DFT results

- reaction Hf(N(CH3)2)4* + H* → Hf(N(CH3)2)3* + HN(CH3)2* on Hf/N-terminated HfN(100): r2SCAN+rVV10//rev-vdW-DF2 (remark: the same calculation in rev-vdW-DF2 missed its lab check; the saddle is only one stage's, and another may be higher; a lower minimum lies just before the saddle; DFT didn't follow the whole path) activation energy Ea (reference: reactants adsorbed separately) 1.75 eV
- hydroxylated monoclinic HfO2(001) slab carrying 7.6 bridging OH groups per square nanometer, band of the bend of OH bonded to two Hf (the 2nd highest in wavenumber of 5 such; 4 modes per cell) at the reacting site before the step O-H* + HfCl4 → O-HfCl3* + HCl, cell covering 1.1 square nanometres: r2SCAN+rVV10 (remark: such values missed their lab check in r2SCAN+rVV10) lowest harmonic frequency in the band 720 cm-1, harmonic frequency ω of the band's highest-frequency mode 732 cm-1
- Al(C2H5)3* → Al(C2H5)2* + C2H5* on CH2CHCH2-precovered (3.0 nm⁻²) Al/Rh-terminated RhAl(110), 1.01 nm² of surface per periodic cell: harmonic transition-state theory on r2SCAN+rVV10//rev-vdW-DF2 (remark: the same calculation in rev-vdW-DF2 missed its lab check on clean surfaces' barriers; it may split as it lands; the barrier may be too high, as the path starts above the reactants' lowest state; no saddle was found on the path; may be too fast, as any rise to the separated fragments isn't counted) 200 °C forward rate constant, log10(k/s⁻¹) 9.1, 300 °C forward rate constant, log10(k/s⁻¹) 9.7, 400 °C forward rate constant, log10(k/s⁻¹) 10.1
- P on Si's site near the interface of SiO2 on Si(001) (model 3), 0.3 Å on the silicon side of interface no. 1: TASK (remark: one site in one model; shallow levels aren't counted) stable charge state at the Si VBM 1 e, stable defect charge at the n-type limit of the Si gap (EF = E_CBM) 0.00 e
- (10-10)-oriented AlN whose outermost Al atoms each carry one NH2 and whose outermost N atoms each carry one H, surface N atom (bonded to 3 Al, and to Al of the adsorbate; 1.8 Å below the adsorbate-free surface's top heavy atom) beside the adsorbed product of the step N-AlMe(OiPr)* + N2H4 → N-Al(OiPr)(NHNH2)* + CH4 (earlier: AlMe2(OiPr) monomer binds at N-H and loses Me as CH4), adsorbate coverage of 1.08 per nm²: HSE06 ΔSCF on r2SCAN+rVV10 geometries (remark: its lab check passed, but had no case like this; the product may have lower forms) BE(N 1s) relative to E_vac of the surface prior to adsorption (single-line experimental calibration) 400.70 eV, ΔBE(N 1s) vs. the substrate peak -0.24 eV
- monoclinic ZrO2 (P21/c, no. 14), Cr on the Zr site (Cr_Zr), charge -2, spin 2, about C1 symmetry, nucleus: O with 1 Cr at 2.00 Å and 2 Zr at 2.00 to 2.10 Å, 2.0 Å from the atom with the most spin: PBEsol on HSE06 geometries ¹⁷O hyperfine coupling (Axx + Ayy + Azz)/3 3.10 MHz, uniaxial hyperfine constant b of the oxygen-17 nucleus (A∥ = a + 2b) 0.45 MHz, eQV_zz/h at the ¹⁷O nucleus -0.86 MHz, local spin population from Voronoi analysis 0.029 electrons
- tetragonal lead titanate (P4mm, #99), cerium-on-lead substitution: DD-RSH-CAM (remark: less sure for a partly filled d or f shell; not checked against measurements) E(2+/1+) - E_VBM 1.17 eV, E_CBM - E(2+/1+) 2.69 eV
- aqueous-phase hydrolysis of the Si-O linkage by H3O⁺ in the Si(CH3)(OH)2-OSiH3 cluster representing a low-κ organosilicate dielectric, 2 added explicit waters, c(etchant) = 1 mol/L, along the associative path: ωB97M-V/SMD//B3LYP-D4 (remark: this method missed its lab check; the change with temperature is unreliable; probably too high, as the hydronium must stay beside the bond) overall free-energy barrier ΔG‡ (80 °C, largest climb from the reactants or any earlier minimum) 96.7 kJ mol⁻¹, per-bond log10 TST rate (rate in s⁻¹) for 1 M etchant at T = 80 °C -1.4, overall free-energy barrier ΔG‡ (160 °C, largest climb from the reactants or any earlier minimum) 111.0 kJ mol⁻¹, per-bond log10 TST rate (rate in s⁻¹) for 1 M etchant at T = 160 °C -0.4
- an extra Li atom in amorphous Ru50Ti50, relaxed from the largest voids, mean over sites: r²SCAN (remark: a learned potential made the glass) atoms-in-molecules (AIM) charge on Li in its relaxed site 0.81 e, Li Bader volume at the local minimum 3.0 Å^3, magnetic moment of Li at rest 0 μB, nearest-neighbour distance from Li at its equilibrium position 2.41 angstrom
- bare Si(111) reconstructed 2×2 with adatoms and rest atoms, surface Si atom (bonded to 4 Si; 1.1 Å below the adsorbate-free surface's top heavy atom; one of 2 alike) beside reacted AlMe2Cl (split into CH3AlCl (on Si) and CH3 (on Si)), adsorbate coverage of 0.65 per nm²: PBEsol ΔSCF on r2SCAN+rVV10 geometries (remark: its lab check passed, but had no case like this; the real surface's full reconstruction is left out; other products may be lower) BE(Si 2p3/2) relative to E_vac of the surface prior to adsorption (single-line experimental calibration) 104.27 eV, ΔBE(Si 2p3/2) vs. the substrate peak 0.05 eV
- amorphous In-Ga-Zn oxide (In:Ga:Zn = 2:1:3), hydroxyl's O at interstitial H (charge +1): r2SCAN ΔSCF (remark: a learned potential made the glass; some sites include a lasting rearrangement of the glass) intersite spread in the chemical shift of the O 1s photoelectron binding energy (1σ, 29 sites) 0.38 eV
- hydroxylated wurtzite ZnO(0001), with 5.6 bridging OH per nm², reaction O-H* + O-Zn(OH)* → (O)2Zn* + H2O (condensation; following O-H* + ZnMe2 → O-ZnMe* + CH4 and then O-ZnMe* + H2O → O-Zn(OH)* + CH4; the grafted Zn is bonded to one O and one OH of the surface), 1.08 nm² cell: ωB97M-V//r2SCAN+rVV10 (remark: not checked against measurements; may be largely strain; the polar slab has an unscreened field) energy of reaction to the separated products 2.08 eV, reaction energy, final state = products on the surface before desorption 1.29 eV, desorption energy of the gaseous product 0.79 eV